bare Cu(111), B atom (in B2H5; bonded to 3 H and B, and to 3 Cu of the surface) of the adsorbed product of the step B2H6 → H* + B2H5* (B2H6 dissociates at its B-H bond), coverage 1.14 per nm²
functional: RPBE ΔSCF on r2SCAN+rVV10 geometries
remark: its lab check passed, but had no case like this; the product may have lower forms
core-level B 1s binding energy (from the Fermi level, calibrated to one measured line): 189.94 eV